Computed values

scalar-relativistic ωB97M-V predicts that an isolated pair of neutral V and La atoms (lowest electronic state found, head-on collision, by centre-of-mass energy) (remark: not checked against measurements) has a distance of closest approach (at 1000 eV) of 0.612 Å and a distance of closest approach (at 3000 eV) of 0.4382 Å.

optB88-vdW//rev-vdW-DF2 gives the surface reaction Si3H8(a) → SiH3SiH2(a) + SiH3(a) over Si-terminated PtSi(011) (axes b < a < c) (remark: the same calculation in rev-vdW-DF2 missed its lab check) an activation barrier from the adsorbed reactant of 0.68 eV and an energy of the transition state relative to the gas-phase reactant of 0.09 eV.

PBEsol ΔSCF on r²SCAN+rVV10 geometries gives a Hf atom (bonded to 4 O, and to N of the surface) of intact adsorbed Hf(OiPr)4 on β-Si3N4(0001) surface with 6.0 NH2 and 6.0 NH groups per nm² (adsorption density 0.67 nm⁻²) (remark: not checked against measurements; less sure for a transition metal in a compound) a core-level Hf 4f7/2 binding-energy shift (relative to Hf bonded to 4 O in gaseous Hf(OiPr)4) of -1.17 eV.

rev-vdW-DF2 on r²SCAN+rVV10 geometries gives the reaction Hf-O + H2O → Hf-OH + H-O of one molecule with one Hf-O bond in a-HfSiO4 (for one reaction site picked to give a low-energy transition state, where O joining 1 Si and 1 Hf at 103° is displaced from Hf bonded to 6 O, breaking a 2.01 Å bond) (remark: the same calculation in r2SCAN+rVV10 missed its lab check on reaction energies; a learned potential made the glass; other bonds change too; the search is unsure in glasses with a metal; the attacked bond doesn't fully break) a reaction energy (from the free gas and the empty glass, negative if favourable) of -1.30 eV.

ωB97M-V//r²SCAN+rVV10 predicts that the reaction O-H* + HfI4 → O-HfI3* + HI at a full inhibitor layer of bis(dimethylamino)dimethylsilane (bound by SiMe2(NMe2)2 + H* → SiC4H12N* + C2H7N; 2.1 per nm²) on amorphous SiO2 surface with an OH density of 4.1 nm⁻² (surface cell area 1.45 nm²) (remark: not checked against measurements; one patch of a glass that a learned potential made; the slab has a lower form) has a transition-state energy (relative to the separated reactants) of -0.37 eV, an activation barrier (from the adsorbed state) of 0.76 eV, a shift of the transition-state energy by the inhibitor (inhibited less uninhibited surface, each at its best site) of 0.46 eV, a reaction energy (from the separated reactants to the adsorbed products) of -0.61 eV and a reaction energy (from the separated reactants to the separated products) of -0.90 eV.

r²SCAN-D4//ωB97X-D3(BJ) gives the gas-phase ligand exchange GaF3 + AlH3 → GaHF2 + AlH2F (remark: not checked against measurements) a transition-state enthalpy at 298 K (relative to the separated reactants, singlet path, step 2 of 2) of -187.1 kJ/mol.

PBE0-D3(BJ) predicts that the gas-phase reaction Al(iBu)3 + H2O → Al(iBu)2(OH) + isobutane has a magnitude of the transition state's imaginary frequency of 1164 cm-1, a O-H distance in the transition state (breaking bond) of 1.168 Å, a Al-C distance in the transition state (breaking bond) of 2.132 Å, a C-H distance in the transition state (forming bond) of 1.519 Å and a Al-O distance in the transition state (forming bond) of 1.906 Å.

RPBE gives Ti at the coincidence interface of Ru(0001) with Al-terminated α-Al2O3(0001) (one solute atom per 0.76 nm², matched at 3:1 surface cells, rotated by 30°, Al2O3 strained by -1.6% and -1.6%) (remark: the same calculation in r2SCAN missed its lab check; an idealized interface, with no sites tried inside the Al2O3; the cell's two interfaces act on each other across the thin layer) a Rice-Wang change in the work of separation per solute atom (negative if embrittling) (solute on the Ru fracture surface) of 0.22 eV.

optB88-vdW//rev-vdW-DF2 gives the decomposition of chemisorbed or physisorbed CH3O to surface-bound HCHO and H on Al/Ir-terminated IrAl(110) (remark: the same calculation in rev-vdW-DF2 missed its lab check) an activation barrier from the adsorbed reactant of 1.07 eV.

transition-state theory on ωB97M-V//r²SCAN+rVV10 gives the reaction Si-H* + AlEt3 → Si-AlEt2* + C2H6 (ligand exchange on a hydrogen-ended surface) on Si(100)-(2×1), with one H on each dimer atom (1.18 nm² cell) (remark: not checked against measurements) a log10 of the rate constant of crossing the barrier in s⁻¹ (from the adsorbed state, 100 °C) of -2.6, a log10 of the rate constant of crossing the barrier in s⁻¹ (from the adsorbed state, 200 °C) of 0.6, a log10 of the rate constant of crossing the barrier in s⁻¹ (from the adsorbed state, 300 °C) of 2.7 and a log10 of the rate constant of crossing the barrier in s⁻¹ (from the adsorbed state, 400 °C) of 4.1.

ωB97M-V//ωB97X-D3(BJ) predicts that gaseous ReF6⁻ (anion of: rhenium hexafluoride) has a ground-state spin multiplicity of 3.

DFT-PBEsol predicts that monoclinic P21/c HfO2 doped with 6.25% Ti on the cation sites (0% biaxial strain relative to the polar phase's (001) plane, lowest-energy orientation for this phase, one Hf30Ti2O64 SQS cell) (remark: not checked against measurements) has a shortest edge of the pseudocubic cell of 4.999 Å, a middle edge of the pseudocubic cell of 5.219 Å and a longest edge of the pseudocubic cell of 5.245 Å.